formula & system & theory & remark & energy relative to AbbA BaCbA stacking [meV per unit cell] & vertical distance between the nearest atomic planes of adjacent layers [Å] \\
\hline
an antiparallel bilayer of Bi2Se3 on InSe in AbbA CbAcB stacking & sites lettered from the bottom, anions in capitals, strained to a common lattice & rev-vdW-DF2 & not checked against measurements; sensitive to the choice of valence shells & -19.00 & 2.788 \\